Computed values

- K5NaP2 [P-6m2]: r²SCAN magnetic moment per atom 0.00 Bohr magnetons per atom